Relaxed structures from a DFT study of CO adsorbed on α-cristobalite SiO2(101) with 4.9 Si-H per nm²

They can include metastable forms and reference structures, such as a clean host or a free molecule. Learned potentials proposed many of the starting structures, and made any amorphous part.

A slab (CH16O57Si32), relaxed in r2SCAN+rVV10 with the first 40 atoms held:
106
Lattice="12.8567 0 0 -2.0524 12.6918 0 0 0 25" pbc="T T F"
H 7.08 2.814 5
H 3.353 5.987 5
H -0.375 9.16 5
H 8.755 12.333 5
H 1.73 0.184 5.474
H 10.859 3.357 5.474
H 7.132 6.53 5.474
H 3.405 9.703 5.474
O 5.86 1.102 6.332
O 2.133 4.275 6.332
O 11.262 7.448 6.332
O 7.535 10.621 6.332
Si 6.589 2.542 6.355
Si 2.862 5.715 6.355
Si -0.866 8.888 6.355
Si 8.264 12.061 6.355
Si 2.254 0.294 6.843
O 9.267 0.518 6.773
Si 11.383 3.467 6.843
O 5.539 3.691 6.773
Si 7.656 6.64 6.843
O 1.812 6.864 6.773
Si 3.929 9.813 6.843
O 10.941 10.037 6.773
O 0 2.816 6.898
O 9.129 5.989 6.898
O 5.402 9.162 6.898
O 1.675 12.335 6.898
Si 5.232 0.017 7.345
O 2.383 1.84 7.29
Si 1.505 3.19 7.345
O 11.512 5.013 7.29
Si 10.634 6.363 7.345
O 7.785 8.186 7.29
Si 6.907 9.536 7.345
O 4.058 11.358 7.29
O 7.806 2.577 7.414
O 4.078 5.75 7.414
O 0.351 8.923 7.414
O 9.48 12.096 7.414
Si 9.104 1.719 7.845
Si 5.376 4.892 7.844
Si 1.649 8.065 7.844
Si 10.778 11.238 7.846
O 10.408 2.673 7.865
O 6.68 5.846 7.865
O 2.953 9.019 7.865
O -0.773 12.191 7.865
O 5.264 0.641 8.836
O 1.541 3.821 8.833
O 10.669 6.987 8.836
O 6.938 10.161 8.836
O 8.899 1.126 9.331
O 5.171 4.298 9.329
O 1.443 7.471 9.329
O 10.573 10.651 9.333
Si 4.702 0.365 10.322
O 0.229 2.097 10.292
Si 0.971 3.533 10.313
O 9.346 5.277 10.313
Si 10.101 6.706 10.318
O 5.623 8.453 10.321
Si 6.374 9.883 10.32
O 1.903 11.624 10.327
O 3.659 1.526 10.734
O -0.075 4.69 10.73
O 9.06 7.87 10.725
O 5.334 11.046 10.734
Si 9.508 1.28 10.82
Si 5.774 4.451 10.82
Si 2.047 7.62 10.82
Si -1.68 10.802 10.825
O 10.976 0.618 10.899
O 7.24 3.781 10.903
O 3.515 6.955 10.9
O -0.212 10.134 10.902
O 5.923 6.003 11.247
Si 12.486 1.012 11.34
O 9.648 2.832 11.252
Si 8.749 4.175 11.341
Si 5.024 7.347 11.342
O 2.191 9.172 11.252
Si 1.297 10.519 11.346
O -1.535 12.351 11.263
O 5.907 0.4 11.399
O 2.167 3.56 11.401
O 11.299 6.73 11.402
O 7.578 9.91 11.4
O 8.522 0.507 11.839
Si 3.486 2.717 11.824
O 4.781 3.688 11.836
Si -0.24 5.882 11.822
O 1.057 6.849 11.833
Si 8.892 9.057 11.819
O 10.188 10.027 11.838
Si 5.167 12.239 11.823
H 12.544 1.568 12.697
H 8.79 4.699 12.715
H 5.063 7.864 12.718
H 1.337 11.035 12.723
H 3.309 2.177 13.175
H -0.417 5.34 13.173
H 8.713 8.509 13.167
H 4.984 11.7 13.174
C 8.618 12.056 14.014
O 7.881 11.291 14.389

A slab (CH16O57Si32), relaxed in r2SCAN+rVV10 with the first 40 atoms held:
106
Lattice="12.8567 0 0 -2.0524 12.6918 0 0 0 25" pbc="T T F"
H 7.08 2.814 5
H 3.353 5.987 5
H -0.375 9.16 5
H 8.755 12.333 5
H 1.73 0.184 5.474
H 10.859 3.357 5.474
H 7.132 6.53 5.474
H 3.405 9.703 5.474
O 5.86 1.102 6.332
O 2.133 4.275 6.332
O 11.262 7.448 6.332
O 7.535 10.621 6.332
Si 6.589 2.542 6.355
Si 2.862 5.715 6.355
Si -0.866 8.888 6.355
Si 8.264 12.061 6.355
Si 2.254 0.294 6.843
O 9.267 0.518 6.773
Si 11.383 3.467 6.843
O 5.539 3.691 6.773
Si 7.656 6.64 6.843
O 1.812 6.864 6.773
Si 3.929 9.813 6.843
O 10.941 10.037 6.773
O 0 2.816 6.898
O 9.129 5.989 6.898
O 5.402 9.162 6.898
O 1.675 12.335 6.898
Si 5.232 0.017 7.345
O 2.383 1.84 7.29
Si 1.505 3.19 7.345
O 11.512 5.013 7.29
Si 10.634 6.363 7.345
O 7.785 8.186 7.29
Si 6.907 9.536 7.345
O 4.058 11.358 7.29
O 7.806 2.577 7.414
O 4.078 5.75 7.414
O 0.351 8.923 7.414
O 9.48 12.096 7.414
Si 9.104 1.719 7.844
Si 5.376 4.892 7.844
Si 1.649 8.065 7.845
Si 10.779 11.238 7.845
O 10.408 2.673 7.865
O 6.68 5.846 7.865
O 2.953 9.018 7.865
O -0.774 12.192 7.865
O 5.267 0.647 8.834
O 1.538 3.814 8.836
O 10.664 6.99 8.835
O 6.938 10.16 8.837
O 8.898 1.125 9.329
O 5.17 4.298 9.329
O 1.443 7.475 9.331
O 10.581 10.645 9.331
Si 4.694 0.368 10.314
O 0.209 2.117 10.322
Si 0.967 3.545 10.32
O 9.341 5.284 10.316
Si 10.097 6.713 10.318
O 5.616 8.456 10.321
Si 6.369 9.886 10.32
O 1.889 11.628 10.298
O 3.653 1.53 10.726
O -0.065 4.716 10.723
O 9.057 7.879 10.727
O 5.33 11.051 10.729
Si 9.499 1.281 10.821
Si 5.772 4.452 10.82
Si 2.044 7.63 10.823
Si -1.679 10.804 10.824
O 10.965 0.611 10.907
O 7.239 3.784 10.905
O 3.51 6.959 10.908
O -0.213 10.136 10.924
O 9.648 2.835 11.245
O 5.918 6.005 11.247
O 2.195 9.183 11.249
O -1.535 12.358 11.247
Si 12.473 1.008 11.345
Si 8.749 4.178 11.341
Si 5.02 7.349 11.344
Si 1.304 10.533 11.339
O 5.889 0.389 11.403
O 2.167 3.566 11.404
O 11.296 6.739 11.4
O 7.569 9.913 11.404
O 8.503 0.52 11.836
Si 3.484 2.718 11.822
O 4.78 3.686 11.836
Si -0.243 5.896 11.828
O 1.05 6.872 11.843
Si 8.888 9.067 11.821
O 10.183 10.037 11.837
Si 5.158 12.24 11.822
H 12.516 1.524 12.721
H 8.792 4.696 12.717
H 5.065 7.866 12.72
H 1.369 11.069 12.705
H 3.308 2.172 13.171
H -0.418 5.332 13.168
H 8.714 8.524 13.172
H 4.982 11.695 13.172
C -0.822 8.498 14.152
O -0.55 9.571 14.358

A slab (CH16O57Si32), relaxed in r2SCAN+rVV10 with the first 40 atoms held:
106
Lattice="12.8567 0 0 -2.0524 12.6918 0 0 0 25" pbc="T T F"
H 7.08 2.814 5
H 3.353 5.987 5
H -0.375 9.16 5
H 8.755 12.333 5
H 1.73 0.184 5.474
H 10.859 3.357 5.474
H 7.132 6.53 5.474
H 3.405 9.703 5.474
O 5.86 1.102 6.332
O 2.133 4.275 6.332
O 11.262 7.448 6.332
O 7.535 10.621 6.332
Si 6.589 2.542 6.355
Si 2.862 5.715 6.355
Si -0.866 8.888 6.355
Si 8.264 12.061 6.355
Si 2.254 0.294 6.843
O 9.267 0.518 6.773
Si 11.383 3.467 6.843
O 5.539 3.691 6.773
Si 7.656 6.64 6.843
O 1.812 6.864 6.773
Si 3.929 9.813 6.843
O 10.941 10.037 6.773
O 0 2.816 6.898
O 9.129 5.989 6.898
O 5.402 9.162 6.898
O 1.675 12.335 6.898
Si 5.232 0.017 7.345
O 2.383 1.84 7.29
Si 1.505 3.19 7.345
O 11.512 5.013 7.29
Si 10.634 6.363 7.345
O 7.785 8.186 7.29
Si 6.907 9.536 7.345
O 4.058 11.358 7.29
O 7.806 2.577 7.414
O 4.078 5.75 7.414
O 0.351 8.923 7.414
O 9.48 12.096 7.414
Si 9.105 1.719 7.845
Si 5.376 4.892 7.844
Si 1.649 8.065 7.844
Si 10.778 11.238 7.844
O 10.408 2.674 7.865
O 6.68 5.846 7.865
O 2.953 9.019 7.865
O -0.774 12.192 7.865
O 5.265 0.642 8.836
O 1.538 3.817 8.835
O 10.665 6.988 8.835
O 6.939 10.161 8.836
O 8.907 1.124 9.33
O 5.171 4.298 9.329
O 1.444 7.471 9.329
O 10.573 10.646 9.329
Si 4.695 0.367 10.319
O 0.216 2.11 10.31
Si 0.968 3.541 10.317
O 9.343 5.287 10.321
Si 10.097 6.717 10.32
O 5.621 8.456 10.322
Si 6.374 9.887 10.321
O 1.893 11.628 10.317
O 3.655 1.531 10.729
O -0.072 4.704 10.728
O 9.06 7.883 10.729
O 5.332 11.051 10.729
Si 9.505 1.284 10.823
Si 5.774 4.452 10.82
Si 2.048 7.625 10.82
Si -1.679 10.798 10.82
O 10.97 0.614 10.924
O 7.241 3.783 10.904
O 3.515 6.956 10.902
O -0.212 10.129 10.9
O 9.65 2.837 11.245
O 5.923 6.005 11.246
O 2.196 9.178 11.245
O -1.53 12.351 11.246
Si 12.486 1.006 11.341
Si 8.749 4.179 11.344
Si 5.024 7.348 11.343
Si 1.297 10.521 11.34
O 5.895 0.394 11.403
O 2.166 3.564 11.403
O 11.3 6.742 11.401
O 7.573 9.916 11.403
O 8.508 0.519 11.835
Si 3.486 2.72 11.822
O 4.78 3.689 11.836
Si -0.241 5.894 11.822
O 1.056 6.861 11.836
Si 8.89 9.069 11.827
O 10.188 10.035 11.838
Si 5.161 12.24 11.821
H 12.547 1.53 12.714
H 8.79 4.695 12.72
H 5.064 7.864 12.719
H 1.338 11.039 12.716
H 3.308 2.175 13.172
H -0.419 5.349 13.172
H 8.712 8.518 13.173
H 4.987 11.697 13.172
O 8.43 11.557 14.107
C 8.331 12.654 14.34
